Computed values

According to SCAN, cubic HfPdNiGa (F-43m) (remark: doubtful: it includes the strain energy of another functional's geometry) has a heat of formation of -0.7 eV per atom.

At the PET-OMat-S (machine-learned potential) level, monoclinic CoAu2CuBi2 (C2/m) shows a heat of formation of 0.1 eV per atom.

According to r2SCAN, WPO5 (C2/c) has a heat of formation of -2.2 eV per atom.

According to optPBE-vdW, Ti2CoNiSi4 (Pm) (remark: doubtful: it includes the strain energy of another functional's geometry) has a heat of formation of -0.5 eV per atom.

According to PBE+U, monoclinic FeRhF5 (C2/c) has a heat of formation of -2.1 eV per atom.

According to PBEsol, rhombohedral Al2B2N3As (R3m) has a heat of formation of -0.7 eV per atom.

According to PET-MAD-S 1.6+D3(BJ) (machine-learned potential), ScSeCl7 (P1) has a heat of formation of -1.3 eV per atom.

According to PET-OMAD-S (machine-learned potential), triclinic Na4Ga4As3P (P1) has a heat of formation of -0.4 eV per atom.

According to mBEEF, orthorhombic MgCd2SnO4 (Imm2) (remark: doubtful: it includes the strain energy of another functional's geometry) has a heat of formation of -1.4 eV per atom.

At the r2SCAN level, tetragonal Zr2Ti4TaMoGe4 (I4mm) shows a heat of formation of -0.6 eV per atom.

At the r2SCAN level, CaLaPd2Si4 (Amm2) shows a heat of formation of -0.8 eV per atom.

At the MACE-MPA-0 (machine-learned potential) level, Na2TeO4 (Cmcm) shows a heat of formation of -1.5 eV per atom. Experimentally, Na2TeO4 (phase not stated) has a formation enthalpy of -313 kcal/mol (298 K).

At the r2SCAN level, Ag2ZnSiSeTe3 (Cm) shows a heat of formation of -0.2 eV per atom.

According to r²SCAN+rVV10, trigonal Sn3Ti2SSe9 (P3m1) has a heat of formation of -0.8 eV per atom.

At the MACE-MPA-0+D3(BJ) (machine-learned potential) level, HgInTeI (P3m1) shows a heat of formation of -0.4 eV per atom.

According to PET-OMAD-S (machine-learned potential), rhombohedral PbGe3 (R3m) has a heat of formation of 0.2 eV per atom.

According to r²SCAN+rVV10, rhombohedral Sn5Se6 (R-3m) has a heat of formation of -0.4 eV per atom.

At the PET-OMat-S (machine-learned potential) level, hexagonal Sc3YN2 (P6_3/mmc) shows a heat of formation of -1.3 eV per atom.

At the HSE06+D3(BJ) level, triclinic C10H12N2O4 (P-1) shows a heat of formation of -0.4 eV per atom.

According to PBEsol, tetragonal Ba2TiNbO6 (P4/mmm) has a heat of formation of -3.2 eV per atom.

According to HSE06, tetragonal CaNiCl4 (I4/mcm) has a heat of formation of -1.6 eV per atom.

According to r2SCAN, orthorhombic Ti4MoGeSi2 (Cmcm) has a heat of formation of -0.5 eV per atom.

According to HSE06, orthorhombic Ga2AlN2Sb (Imm2) (remark: doubtful: it includes the strain energy of another functional's geometry) has a heat of formation of -0.3 eV per atom.

At the PBEsol level, orthorhombic Nb3FeCu (Fmmm) shows a heat of formation of 0.1 eV per atom.